DFT-HSE06 run on BaSr3Cu2O4Se2 in I4mm, #107 finished: V/N = 18.4 Å³ per atom